Relaxed structures from a DFT study of N on Si's site near the interface of SiO2 on Si(001)

They can include metastable forms and reference structures, such as a clean host or a free molecule. Learned potentials proposed many of the starting structures, and made any amorphous part.

A periodic cell (H6NO86Si165, net moment 1 μB), relaxed in r2SCAN:
258
Lattice="12.1738 0 0 0 12.1738 0 -0.3008 0.1299 29.8115" pbc="T T T"
O 6.015 6.195 0.094
Si 9.387 11.266 0.112
O 3.813 1.372 0.24
O 1.31 8.036 0.251
O 10.399 10.039 0.412
Si 2.289 0.814 0.554
Si 7.541 6.681 0.638
Si 2.83 8.665 0.58
Si 7.117 10.65 0.592
Si 5.252 2.043 0.674
Si 11.893 3.832 0.73
Si 4.484 5.959 0.686
Si 11.902 7.592 0.671
Si 9.535 3.249 0.891
O 9.96 0.245 1.084
N 3.98 7.527 1.423
Si 2.433 10.825 1.698
Si 10.949 9.394 1.837
Si 6.103 0.168 1.905
Si 1.102 2.348 1.95
Si 7.187 8.644 1.868
Si 4.719 3.94 1.986
Si 8.374 4.953 2.001
Si 12.059 5.77 2.031
Si 9.666 1.376 2.238
Si 5.119 7.968 2.843
Si 0.527 10.379 3.117
Si 4.186 11.589 3.141
Si 2.892 3.157 3.272
Si 6.579 4.277 3.35
Si 9.049 9.078 3.269
Si 7.796 0.679 3.429
Si 10.181 5.508 3.393
Si 1.585 6.542 3.421
Si 11.567 1.77 3.474
Si 3.523 1.238 4.533
Si 5.856 6.207 4.469
Si 1.048 8.529 4.55
Si 4.668 9.699 4.461
Si 8.426 10.926 4.628
Si 7.158 2.481 4.749
Si 10.833 3.654 4.71
Si 9.591 7.327 4.724
Si 12.11 12.065 4.693
Si 2.305 4.841 4.775
Si 2.892 9.127 5.921
Si 6.534 10.274 5.896
Si 1.753 0.595 5.987
Si 5.301 1.82 5.996
Si 4.171 5.511 5.996
Si 7.685 6.736 5.954
Si 11.446 7.95 6.018
Si 10.232 11.527 6.022
Si 9.005 3.055 6.064
Si 0.458 4.26 6.084
Si 3.526 7.33 7.341
Si 2.332 10.941 7.34
Si 5.936 12.127 7.294
Si 9.623 1.2 7.37
Si 1.092 2.406 7.376
Si 4.747 3.663 7.355
Si 8.351 4.91 7.351
Si 12.05 6.12 7.386
Si 7.15 8.529 7.364
Si 10.824 9.737 7.415
Si 7.768 0.583 8.681
Si 11.439 1.821 8.738
Si 2.921 3.06 8.715
Si 6.561 4.253 8.737
Si 10.199 5.511 8.713
Si 1.715 6.71 8.727
Si 5.343 7.915 8.739
Si 8.982 9.118 8.749
Si 0.498 10.371 8.728
Si 4.141 11.544 8.712
Si 3.533 1.223 10.062
Si 7.192 2.419 10.072
Si 10.841 3.675 10.076
Si 2.333 4.879 10.091
Si 5.945 6.073 10.113
Si 9.588 7.285 10.119
Si 1.089 8.532 10.076
Si 4.747 9.743 10.095
Si 8.386 10.969 10.082
Si 12.059 12.194 10.105
Si 5.357 1.822 11.425
Si 9.017 3.068 11.441
Si 0.52 4.259 11.447
Si 11.44 7.907 11.439
Si 2.913 9.122 11.431
Si 10.217 11.593 11.441
Si 1.714 0.641 11.46
Si 4.13 5.474 11.505
Si 7.771 6.656 11.496
Si 6.567 10.372 11.451
Si 9.648 1.272 12.808
Si 4.775 3.616 12.836
Si -0.07 6.082 12.795
Si 3.498 7.33 12.842
Si 7.151 8.527 12.78
Si 10.799 9.743 12.763
Si 2.302 10.947 12.761
Si 5.96 12.204 12.817
Si 1.151 2.466 12.873
Si 8.405 4.835 12.901
Si 8.956 9.173 14.114
Si 0.472 10.309 14.087
Si 4.11 11.536 14.132
Si 7.795 0.728 14.151
Si 11.466 1.88 14.203
Si 10.319 5.486 14.173
Si 1.703 6.678 14.239
Si 5.339 7.959 14.162
Si 3.019 2.991 14.278
Si 6.544 4.204 14.276
Si 9.693 7.378 15.431
Si 8.339 11.047 15.428
Si -0.12 12.138 15.425
Si 5.95 6.147 15.49
Si 3.569 1.085 15.636
Si 10.898 3.693 15.633
Si 2.484 4.878 15.594
Si 1.031 8.527 15.557
Si 4.747 9.764 15.552
Si 7.126 2.372 15.75
Si 7.918 6.575 16.655
Si 10.25 11.42 16.715
Si 1.76 0.083 16.82
Si 2.811 9.326 16.834
Si 6.416 10.912 16.779
Si 8.866 3.538 16.893
Si 0.666 4.306 16.921
Si 11.228 8.444 16.881
Si 5.517 1.034 17.021
Si 4.285 5.556 17.025
O 8.261 5.047 17.135
O 10.699 9.937 17.247
O 2.298 10.795 17.333
O 0.386 5.762 17.598
H 4.774 4.323 17.713
H 10 0.129 17.886
O 7.826 7.608 17.917
O 1.277 0.751 18.226
O 1.041 3.333 18.182
O 3.06 8.398 18.181
O 6.866 10.146 18.174
O 9.21 3.096 18.437
O 11.338 7.834 18.393
Si 4.14 7.279 18.681
Si 11.698 6.332 18.838
Si 7.021 8.668 18.825
O 10.349 5.467 18.974
O 5.529 8.064 18.993
Si 1.595 2.092 19.053
Si 4.613 1.353 19.247
O 3.206 2.204 19.253
Si 9.664 4.145 19.598
O 4.318 12.042 19.87
O 5.629 2.135 20.245
O 0.403 6.307 20.174
O 3.723 6.691 20.166
O 7.849 8.831 20.202
O 0.806 1.99 20.463
O 10.78 3.425 20.48
O 8.409 4.63 20.465
H 2.135 11.048 20.7
O 6.091 5.74 20.819
O 10.609 0.892 21.149
O 8.022 1.509 21.137
H 2.442 7.949 21.062
O 8.709 11.18 21.127
Si 3.478 11.417 21.137
Si 11.554 2.219 21.19
Si 4.72 6.351 21.427
Si 8.15 9.714 21.527
Si 6.564 2.052 21.567
Si 7.286 4.944 21.557
Si 0.574 6.937 21.649
Si 9.132 0.46 21.673
O 1.73 8.062 21.7
O 4.24 10.117 21.726
O 11.365 7.633 22.087
O 6.729 3.547 22.166
O 5.06 7.705 22.229
O 3.392 0.363 22.309
O 6.762 9.799 22.338
O 4.061 5.226 22.383
O 9.265 9.07 22.482
O 0.879 5.678 22.622
Si 5.267 9.261 22.617
O 5.896 1.102 22.709
O 11.797 2.697 22.716
O 7.803 5.874 22.781
O 10.018 4.647 23.197
Si 10.442 8.278 23.228
O 9.095 0.524 23.292
Si 4.382 1.141 23.318
O 3.926 2.688 23.308
Si 3.925 4.25 23.672
Si 11.034 3.569 23.847
Si 8.992 5.707 23.87
O 9.756 7.106 24.124
Si 1.127 5.359 24.18
O 11.345 9.213 24.207
O 5.035 9.435 24.219
O 2.51 4.57 24.375
O 11.386 0.346 24.497
Si 9.904 0.984 24.605
O 10.109 2.583 24.734
O -0.05 4.379 24.73
O 4.321 0.437 24.789
O 5.09 4.531 24.77
O 1.165 6.76 24.978
O 1.781 12.029 25.063
O 4.855 7.069 25.19
O 8.438 5.148 25.273
Si 5.501 8.523 25.479
O 7.129 8.506 25.622
Si 0.292 12.253 25.657
Si 11.239 9.463 25.816
O 9.119 0.489 25.907
Si 5.011 5.649 25.941
Si 3.163 12.283 25.884
O 9.645 9.501 26.055
O -0.212 10.838 26.316
Si 1.159 7.43 26.449
O 0.409 1.435 26.591
O -0.248 8.223 26.622
O 2.337 8.536 26.554
Si 8.153 9.286 26.618
O 3 1.428 26.827
Si 7.827 5.101 26.762
O 6.366 5.791 26.801
O 7.518 10.763 26.833
O 3.769 5.292 26.898
O 4.904 9.012 26.904
O 3.342 11.016 26.887
O 7.516 3.578 27.191
Si 8.306 12.133 27.179
Si 3.409 9.458 27.345
Si 1.648 1.985 27.54
O 1.362 6.208 27.509
O 7.243 1.052 27.7
O 1.898 3.597 27.811
O 8.844 5.872 27.768
Si 2.52 5.126 27.901
O 8.33 8.477 28.006
Si 7.266 2.519 28.377
O 9.345 11.824 28.379
Si 8.9 7.162 28.787
O 1.292 1.18 28.907
O 3.192 9.208 28.935
H -0.179 4.269 29.146
H 6.056 10.569 29.143
O 5.854 2.648 29.184
O 10.456 7.393 29.295
O 8.524 2.716 29.367
O 3.094 5.601 29.36

A periodic cell (H6NO86Si165, charge +1), relaxed in r2SCAN:
258
Lattice="12.1738 0 0 0 12.1738 0 -0.3008 0.1299 29.8115" pbc="T T T"
O 5.968 6.224 0.116
Si 9.381 11.263 0.097
O 3.811 1.366 0.234
O 1.286 8.04 0.257
O 10.39 10.031 0.401
Si 2.289 0.806 0.536
Si 7.512 6.689 0.624
Si 2.809 8.659 0.584
Si 7.111 10.645 0.577
Si 5.254 2.032 0.655
Si 11.886 3.793 0.702
Si 4.445 5.942 0.703
Si 11.878 7.607 0.663
Si 9.524 3.235 0.875
O 9.958 0.23 1.083
N 3.891 7.485 1.494
Si 2.433 10.825 1.688
Si 10.925 9.398 1.834
Si 6.103 0.162 1.892
Si 1.101 2.334 1.939
Si 7.167 8.645 1.862
Si 4.732 3.924 1.979
Si 8.37 4.957 1.974
Si 12.034 5.745 1.98
Si 9.659 1.367 2.228
Si 5.104 7.962 2.86
Si 0.513 10.398 3.092
Si 4.188 11.588 3.131
Si 2.9 3.134 3.248
Si 6.588 4.277 3.348
Si 9.028 9.084 3.264
Si 7.791 0.677 3.421
Si 10.163 5.501 3.4
Si 11.564 1.766 3.462
Si 1.4 6.488 3.534
Si 3.532 1.231 4.53
Si 5.87 6.206 4.469
Si 1.06 8.575 4.545
Si 4.673 9.708 4.463
Si 8.423 10.93 4.628
Si 7.164 2.48 4.742
Si 10.829 3.645 4.699
Si 9.586 7.334 4.715
Si 12.111 12.068 4.69
Si 2.361 4.823 4.763
Si 2.908 9.137 5.933
Si 6.537 10.281 5.9
Si 1.76 0.597 5.978
Si 5.308 1.823 5.992
Si 4.198 5.527 6.011
Si 7.69 6.738 5.96
Si 11.438 7.936 6.018
Si 10.234 11.532 6.016
Si 9.004 3.055 6.064
Si 0.446 4.284 6.064
Si 2.337 10.953 7.345
Si 5.944 12.134 7.295
Si 9.631 1.204 7.368
Si 1.115 2.42 7.356
Si 4.76 3.664 7.357
Si 8.361 4.913 7.35
Si 12.061 6.127 7.394
Si 3.532 7.339 7.351
Si 7.158 8.536 7.364
Si 10.84 9.747 7.408
Si 7.777 0.59 8.682
Si 11.45 1.84 8.722
Si 2.931 3.07 8.714
Si 6.571 4.259 8.739
Si 10.204 5.513 8.718
Si 1.725 6.717 8.735
Si 5.354 7.922 8.745
Si 8.994 9.118 8.744
Si 0.508 10.377 8.73
Si 4.151 11.552 8.713
Si 3.539 1.23 10.061
Si 7.201 2.424 10.073
Si 10.852 3.681 10.078
Si 2.341 4.884 10.095
Si 5.953 6.077 10.116
Si 9.598 7.292 10.12
Si 1.097 8.54 10.081
Si 4.756 9.75 10.097
Si 8.4 10.975 10.077
Si -0.101 12.209 10.096
Si 5.364 1.829 11.425
Si 9.025 3.074 11.443
Si 11.447 7.912 11.441
Si 2.922 9.128 11.433
Si 6.579 10.377 11.449
Si 10.229 11.606 11.435
Si 1.723 0.648 11.46
Si 0.529 4.264 11.45
Si 4.139 5.479 11.508
Si 7.78 6.661 11.497
Si 9.655 1.278 12.808
Si 4.782 3.621 12.838
Si -0.063 6.088 12.797
Si 3.506 7.335 12.844
Si 7.16 8.533 12.781
Si 10.809 9.753 12.759
Si 2.31 10.954 12.762
Si 5.969 12.209 12.815
Si 1.16 2.471 12.875
Si 8.413 4.841 12.902
Si 8.965 9.183 14.112
Si 0.48 10.314 14.088
Si 4.12 11.542 14.132
Si 7.802 0.735 14.152
Si 11.473 1.885 14.203
Si 10.326 5.492 14.174
Si 1.711 6.682 14.242
Si 5.347 7.964 14.163
Si 3.027 2.996 14.281
Si 6.551 4.208 14.278
Si 9.7 7.386 15.428
Si 8.345 11.053 15.428
Si -0.113 12.143 15.423
Si 5.955 6.152 15.491
Si 3.579 1.089 15.637
Si 10.906 3.698 15.632
Si 2.49 4.882 15.597
Si 1.037 8.532 15.558
Si 4.754 9.769 15.552
Si 7.131 2.376 15.753
Si 7.924 6.583 16.653
Si 10.257 11.427 16.715
Si 1.766 0.087 16.82
Si 2.818 9.328 16.835
Si 6.422 10.917 16.782
Si 8.874 3.543 16.893
Si 0.671 4.311 16.925
Si 11.234 8.449 16.882
Si 5.523 1.038 17.027
Si 4.291 5.558 17.028
O 8.271 5.054 17.125
O 10.707 9.943 17.242
O 2.305 10.799 17.329
O 0.386 5.768 17.595
H 4.783 4.32 17.705
H 10.008 0.137 17.885
O 7.831 7.614 17.914
O 1.279 0.756 18.221
O 1.043 3.337 18.181
O 3.065 8.397 18.177
O 6.869 10.147 18.173
O 9.219 3.102 18.434
O 11.342 7.838 18.392
Si 4.143 7.279 18.687
Si 11.702 6.337 18.841
Si 7.024 8.67 18.827
O 10.353 5.472 18.978
O 5.533 8.064 18.991
Si 1.596 2.094 19.054
Si 4.613 1.355 19.256
O 3.207 2.207 19.251
Si 9.668 4.149 19.6
O 4.316 12.042 19.873
O 0.414 6.313 20.172
O 3.724 6.691 20.17
O 7.849 8.831 20.203
O 5.625 2.138 20.256
O 0.806 1.99 20.462
O 10.784 3.429 20.481
O 8.408 4.629 20.461
H 2.136 11.047 20.704
O 6.088 5.734 20.817
O 10.607 0.893 21.143
O 8.018 1.508 21.134
H 2.454 7.958 21.078
O 8.705 11.179 21.125
Si 3.48 11.413 21.141
Si 11.554 2.218 21.189
Si 4.72 6.344 21.431
Si 8.151 9.713 21.529
Si 6.564 2.052 21.574
Si 7.286 4.942 21.555
Si 9.131 0.46 21.667
Si 0.581 6.939 21.65
O 1.738 8.061 21.713
O 4.244 10.11 21.722
O 11.369 7.632 22.085
O 6.734 3.547 22.172
O 5.06 7.697 22.236
O 3.399 0.353 22.319
O 6.764 9.792 22.345
O 4.065 5.218 22.39
O 9.269 9.072 22.482
O 0.882 5.677 22.623
Si 5.268 9.254 22.618
O 5.899 1.103 22.72
O 11.796 2.693 22.717
O 7.805 5.878 22.774
O 10.017 4.643 23.198
Si 10.445 8.277 23.224
O 9.095 0.525 23.286
Si 4.385 1.134 23.328
O 3.922 2.68 23.325
Si 3.924 4.244 23.679
Si 11.034 3.567 23.847
Si 8.993 5.709 23.862
O 9.759 7.105 24.122
Si 1.127 5.358 24.18
O 11.348 9.209 24.208
O 5.028 9.429 24.221
O 2.51 4.571 24.385
O 11.385 0.336 24.493
Si 9.906 0.982 24.597
O 10.114 2.579 24.738
O -0.051 4.378 24.73
O 4.322 0.425 24.8
O 5.083 4.523 24.786
O 1.164 6.757 24.983
O 1.782 12.013 25.074
O 4.842 7.062 25.201
O 8.432 5.156 25.268
Si 5.492 8.517 25.479
O 7.121 8.495 25.621
Si 0.289 12.243 25.654
Si 11.234 9.458 25.814
O 9.117 0.485 25.899
Si 3.164 12.271 25.892
Si 5.001 5.644 25.951
O 9.639 9.496 26.051
O -0.22 10.833 26.321
Si 1.148 7.425 26.452
O 0.403 1.429 26.586
O -0.257 8.219 26.629
O 2.327 8.531 26.575
Si 8.147 9.281 26.605
O 2.997 1.42 26.834
Si 7.82 5.097 26.75
O 6.359 5.784 26.813
O 7.512 10.757 26.828
O 3.767 5.293 26.923
O 4.901 9.007 26.909
O 3.336 11.011 26.912
O 7.518 3.571 27.177
Si 8.301 12.128 27.163
Si 3.408 9.448 27.354
Si 1.64 1.98 27.528
O 1.347 6.204 27.518
O 7.234 1.041 27.692
O 1.885 3.591 27.813
O 8.835 5.861 27.771
Si 2.504 5.12 27.903
O 8.323 8.478 28.001
Si 7.26 2.511 28.356
O 9.338 11.825 28.371
Si 8.878 7.158 28.773
O 1.281 1.181 28.903
O 3.203 9.177 28.954
H -0.181 4.273 29.131
H 6.044 10.562 29.133
O 5.851 2.647 29.171
O 10.431 7.381 29.308
O 8.513 2.705 29.358
O 3.058 5.588 29.381

A periodic cell (H6NO86Si165, charge +1), relaxed in r2SCAN:
258
Lattice="12.1738 0 0 0 12.1738 0 -0.3008 0.1299 29.8115" pbc="T T T"
O 0.945 8.216 0.02
Si 9.383 11.303 0.1
O 3.808 1.391 0.24
O 5.66 6.432 0.333
Si 2.289 0.813 0.545
Si 2.493 8.59 0.495
O 10.415 10.119 0.476
Si 11.659 7.626 0.618
Si 7.123 10.702 0.629
Si 5.246 2.059 0.673
Si 11.904 3.864 0.676
Si 7.29 6.714 0.689
Si 9.53 3.317 0.85
Si 4.154 5.877 0.778
O 9.927 0.357 0.988
N 3.099 7.174 1.485
Si 2.416 10.803 1.663
Si 6.111 0.207 1.927
Si 1.114 2.375 1.915
Si 12.118 5.825 1.93
Si 7.282 8.712 1.911
Si 10.942 9.443 1.891
Si 4.718 3.919 2.032
Si 8.367 5.022 1.966
Si 9.671 1.438 2.197
Si 1.954 6.707 2.882
Si 0.562 10.425 3.128
Si 4.206 11.574 3.12
Si 2.912 3.123 3.279
Si 10.246 5.558 3.332
Si 7.829 0.724 3.424
Si 11.585 1.806 3.436
Si 6.629 4.3 3.35
Si 9.114 9.147 3.363
Si 5.764 8.156 3.554
Si 1.242 8.524 4.389
Si 3.562 1.225 4.54
Si 2.438 5.018 4.542
Si 10.89 3.711 4.665
Si 6.079 6.143 4.694
Si 9.712 7.348 4.727
Si 4.772 9.886 4.673
Si 8.482 11.009 4.67
Si -0.018 12.124 4.682
Si 7.218 2.519 4.761
Si 0.582 4.394 5.934
Si 11.627 7.962 5.931
Si 1.798 0.631 5.99
Si 5.352 1.851 5.992
Si 4.21 5.551 6.003
Si 2.943 9.158 5.951
Si 6.674 10.393 6.039
Si 10.312 11.58 6.034
Si 9.086 3.097 6.057
Si 7.904 6.757 6.093
Si 1.18 2.519 7.291
Si 6.006 0.054 7.377
Si 9.699 1.253 7.376
Si 4.792 3.694 7.351
Si 8.474 4.901 7.428
Si -0.027 6.154 7.353
Si 3.596 7.368 7.36
Si 7.248 8.569 7.42
Si 10.941 9.748 7.355
Si 2.371 10.982 7.352
Si 7.859 0.653 8.722
Si 11.535 1.903 8.695
Si 2.974 3.098 8.711
Si 6.616 4.287 8.741
Si 10.324 5.54 8.736
Si 1.783 6.742 8.734
Si 9.109 9.152 8.75
Si 0.556 10.405 8.736
Si 4.189 11.58 8.728
Si 5.415 7.947 8.758
Si -0.049 0.084 10.077
Si 3.577 1.26 10.067
Si 7.249 2.473 10.101
Si 10.931 3.706 10.096
Si 2.397 4.912 10.098
Si 6.009 6.102 10.126
Si 9.675 7.314 10.125
Si 1.15 8.564 10.081
Si 4.808 9.777 10.103
Si 8.474 11.006 10.078
Si 5.406 1.853 11.432
Si 2.973 9.148 11.437
Si 6.641 10.403 11.442
Si 10.29 11.649 11.435
Si 1.766 0.671 11.464
Si 9.085 3.116 11.451
Si 0.596 4.289 11.467
Si 4.19 5.502 11.514
Si 7.843 6.688 11.496
Si 11.51 7.938 11.454
Si 6.015 0.055 12.815
Si 9.694 1.308 12.813
Si 4.821 3.642 12.846
Si -0.012 6.11 12.809
Si 3.55 7.354 12.85
Si 7.209 8.557 12.776
Si 10.856 9.785 12.755
Si 2.353 10.973 12.761
Si 1.209 2.489 12.884
Si 8.463 4.872 12.912
Si 9.009 9.213 14.108
Si 0.522 10.331 14.086
Si 4.162 11.559 14.131
Si 7.841 0.755 14.159
Si 11.515 1.909 14.202
Si 10.373 5.517 14.183
Si 5.393 7.985 14.16
Si 3.067 3.013 14.293
Si 6.593 4.227 14.278
Si 1.756 6.699 14.254
Si 9.729 7.412 15.426
Si 8.378 11.072 15.438
Si -0.081 12.16 15.413
Si 5.985 6.167 15.487
Si 3.612 1.102 15.641
Si 10.937 3.712 15.633
Si 2.513 4.891 15.612
Si 1.066 8.548 15.56
Si 4.788 9.784 15.551
Si 7.158 2.391 15.758
Si 7.953 6.598 16.648
Si 10.296 11.448 16.715
Si 1.79 0.1 16.813
Si 2.847 9.345 16.831
Si 6.451 10.926 16.791
Si 8.903 3.557 16.887
Si 0.686 4.319 16.94
Si 11.258 8.467 16.884
Si 5.547 1.048 17.039
Si 4.32 5.566 17.022
O 8.312 5.072 17.118
O 10.751 9.967 17.246
O 2.34 10.817 17.327
O 0.383 5.772 17.609
H 4.82 4.333 17.703
H 10.053 0.164 17.882
O 7.847 7.623 17.911
O 1.27 0.759 18.207
O 1.043 3.344 18.201
O 3.08 8.407 18.17
O 6.882 10.146 18.183
O 9.241 3.111 18.427
O 11.339 7.847 18.391
Si 4.146 7.278 18.677
Si 7.026 8.664 18.828
Si 11.698 6.349 18.851
O 10.353 5.484 19.017
O 5.538 8.054 18.988
Si 1.579 2.086 19.061
Si 4.597 1.337 19.26
O 3.19 2.187 19.262
Si 9.664 4.149 19.61
O 4.303 12.013 19.852
O 3.707 6.675 20.147
O 0.419 6.348 20.176
O 7.832 8.801 20.217
O 5.586 2.116 20.281
O 0.775 1.963 20.461
O 10.768 3.419 20.498
O 8.384 4.6 20.456
H 2.107 11.018 20.646
O 6.052 5.682 20.804
O 10.566 0.87 21.129
O 7.973 1.464 21.132
H 2.425 7.967 21.117
O 8.676 11.14 21.138
Si 3.451 11.365 21.1
Si 11.522 2.188 21.19
Si 4.683 6.296 21.412
Si 7.256 4.905 21.548
Si 8.102 9.683 21.547
Si 6.529 2.016 21.594
Si 9.095 0.428 21.663
Si 0.546 6.943 21.669
O 4.191 10.039 21.664
O 1.739 8.022 21.79
O 11.337 7.666 22.071
O 6.716 3.512 22.184
O 5.031 7.641 22.23
O 3.371 0.283 22.297
O 4.009 5.157 22.343
O 6.699 9.767 22.338
O 9.193 9.034 22.525
O 0.773 5.658 22.63
Si 5.206 9.207 22.594
O 5.859 1.068 22.74
O 11.753 2.64 22.727
O 7.767 5.852 22.762
O 9.94 4.565 23.215
Si 10.393 8.245 23.231
O 9.053 0.498 23.281
Si 4.333 1.071 23.324
O 3.854 2.613 23.307
Si 3.854 4.184 23.634
Si 10.982 3.509 23.856
Si 8.94 5.663 23.861
O 9.745 7.038 24.107
Si 1.054 5.313 24.174
O 11.265 9.169 24.246
O 4.927 9.391 24.192
O 2.438 4.518 24.326
O 11.321 0.241 24.502
Si 9.861 0.926 24.601
O -0.112 4.33 24.738
O 5.006 4.473 24.746
O 4.244 0.343 24.788
O 10.088 2.516 24.762
O 1.099 6.694 25.004
O 1.707 11.892 25.089
O 4.753 7.013 25.15
O 8.35 5.157 25.272
Si 5.385 8.47 25.447
O 7.014 8.48 25.585
Si 0.214 12.135 25.669
O 9.046 0.447 25.893
Si 4.892 5.595 25.905
Si 11.13 9.379 25.854
Si 3.094 12.177 25.889
O 9.534 9.41 26.1
O 11.858 10.748 26.362
Si 1.051 7.356 26.473
O 0.329 1.318 26.599
O 11.805 8.124 26.648
O 2.211 8.484 26.576
Si 8.013 9.266 26.596
Si 7.705 5.076 26.738
O 2.93 1.338 26.808
O 6.229 5.729 26.798
O 7.411 10.759 26.797
O 3.639 5.249 26.851
O 4.796 8.919 26.894
O 3.267 10.934 26.94
O 7.45 3.537 27.142
Si 8.244 12.096 27.164
Si 3.311 9.362 27.364
Si 1.573 1.893 27.507
O 1.267 6.146 27.549
O 1.782 3.509 27.725
O 7.227 1.025 27.755
O 8.655 5.869 27.796
Si 2.41 5.022 27.862
O 8.077 8.488 28.014
O 9.302 11.739 28.34
Si 7.248 2.518 28.367
Si 8.604 7.166 28.79
O 1.27 1.124 28.91
O 3.098 9.026 28.964
H -0.193 4.236 29.075
O 5.849 2.665 29.194
H 6.044 10.521 29.213
O 8.514 2.783 29.334
O 3.006 5.349 29.346
O 10.124 7.426 29.369
